DFT results

zinc-blende InP (F-43m), Si on In's site next to interstitial H, charge +1, spin 1/2, about C3v symmetry, nucleus: In with 4 P at 2.54 to 2.59 Å, 6.86 Å from the atom with the most spin, mean of 3 alike / PBEsol on HSE06 geometries (remark: this charge is never the stable one; the isotropic part lacks core polarization) / isotropic hyperfine coupling constant a_iso for ¹¹⁵In: 131 MHz / anisotropic ¹¹⁵In hyperfine interaction constant b (A∥ = a + 2b): 7.39 MHz
bixbyite diindium trioxide (#206), Au dopant on an In site, charge +1, spin 1/2, on the In site with 6 O at a mean 2.18 Å, about Ci symmetry, nucleus: In with 6 O at 2.12 to 2.27 Å, 3.38 Å from the atom with the most spin, mean of 2 alike / DD-PBE0 on HSE06 geometries (remark: this charge is never the stable one; the isotropic part lacks core polarization) / isotropic hyperfine coupling constant a_iso for ¹¹⁵In: -47.1 MHz / anisotropic ¹¹⁵In hyperfine interaction constant b (A∥ = a + 2b): 1.13 MHz